{"formula": "AlI2* on Mo(111)", "xc": "optB88-vdW//rev-vdW-DF2", "remark": "the same calculation in rev-vdW-DF2 missed its lab check", "formation energy E_f with respect to solid aluminum and gaseous HI and H2 [eV]": -5.43}